Simulation summary

Within PBEsol, Al<sub>3</sub>PSb<sub>2</sub> (No. 119) is found to have an electron effective mass m* of 0.18 m0.

half-Heusler NiScSb (No. 216) (biaxial ε<sub>∥</sub> = +1%, (111) plane) was studied in HSE06, where its computed minimum direct energy gap equals 1.628 eV.